Computed values

Q: What does SG4 give for rhombohedral TiTa5C3 in R3, rhombohedral?
A: The formation energy is -0.67 eV/atom.

Task: estimate the optPBE-vdW result for orthorhombic SiS2.
Answer: formation energy -0.76 eV/atom
Experiment gives SiS2 (Ibam) a formation enthalpy of -250.6 kJ/mol (298 K).

Task: estimate the r2SCAN result for trigonal Mo2N in P-31m, trigonal.
Answer: density 9.349 g/cm³, mean distance to the nearest neighbour 2.068 Å, lattice constant a 5.130 Å, lattice constant c 4.814 Å and mean distance from the Mo site to its 3 nearest neighbours 2.090 Å
Experimentally, Mo2N (phase not stated) has a density of 9.46 g/cm³.

Q: What does PET-MAD-S 1.6 (machine-learned potential) give for orthorhombic Li3Rh6Si2Ge in Immm, orthorhombic?
A: The volume is 12.1 Å³/atom.